| Compound | Symmetry | Case | Functional | Result |
|---|---|---|---|---|
| Cd$_2$TeO$_5$ | C2/c, monoclinic | - | r2SCAN, harmonic | lowest optical phonon at Γ (negative if imaginary) by r2SCAN 43 cm⁻¹; highest phonon at Γ without the LO shift by r2SCAN 771 cm⁻¹; lowest phonon among the waves that double the cell (negative if imaginary) by r2SCAN -20 cm⁻¹; most imaginary phonon (negative, or 0 if there is none) by r2SCAN -20 cm⁻¹; top of the phonon spectrum by r2SCAN 773 cm⁻¹ |
| Hf$_3$ZrO$_8$ | I-42m, tetragonal | - | r2SCAN, harmonic | lowest optical phonon at Γ (negative if imaginary) by r2SCAN 55 cm⁻¹; highest phonon at Γ without the LO shift by r2SCAN 718 cm⁻¹; lowest phonon among the waves that double the cell (negative if imaginary) by r2SCAN 28 cm⁻¹; most imaginary phonon (negative, or 0 if there is none) by r2SCAN 0 cm⁻¹; top of the phonon spectrum by r2SCAN 730 cm⁻¹; mean phonon frequency by r2SCAN 360 cm⁻¹ |
| Hf$_2$ZrIrN | Cmcm, orthorhombic | - | r2SCAN, harmonic | lowest optical phonon at Γ (negative if imaginary) by r2SCAN 78 cm⁻¹; highest phonon at Γ without the LO shift by r2SCAN 500 cm⁻¹; lowest phonon among the waves that double the cell (negative if imaginary) by r2SCAN 39 cm⁻¹; most imaginary phonon (negative, or 0 if there is none) by r2SCAN 0 cm⁻¹; top of the phonon spectrum by r2SCAN 512 cm⁻¹; mean phonon frequency by r2SCAN 204 cm⁻¹ |
| CsCl-type LaAg | Pm-3m | - | r2SCAN, harmonic | lowest optical phonon at Γ (negative if imaginary) by r2SCAN 96 cm⁻¹; highest phonon at Γ without the LO shift by r2SCAN 96 cm⁻¹; lowest phonon among the waves that double the cell (negative if imaginary) by r2SCAN -15 cm⁻¹; most imaginary phonon (negative, or 0 if there is none) by r2SCAN -15 cm⁻¹; top of the phonon spectrum by r2SCAN 104 cm⁻¹ |
| NaV$_3$O$_7$ | C2, monoclinic | element: Na | r2SCAN, harmonic | lowest optical phonon at Γ (negative if imaginary) by r2SCAN -12 cm⁻¹; highest phonon at Γ without the LO shift by r2SCAN 854 cm⁻¹; lowest phonon among the waves that double the cell (negative if imaginary) by r2SCAN -244 cm⁻¹; most imaginary phonon (negative, or 0 if there is none) by r2SCAN -244 cm⁻¹; top of the phonon spectrum by r2SCAN 909 cm⁻¹ |
| ScGe2 | Cmcm | - | r2SCAN, harmonic | lowest optical phonon at Γ (negative if imaginary) by r2SCAN 87 cm⁻¹; highest phonon at Γ without the LO shift by r2SCAN 270 cm⁻¹; lowest phonon among the waves that double the cell (negative if imaginary) by r2SCAN 62 cm⁻¹; most imaginary phonon (negative, or 0 if there is none) by r2SCAN 0 cm⁻¹; top of the phonon spectrum by r2SCAN 275 cm⁻¹; mean phonon frequency by r2SCAN 165 cm⁻¹ |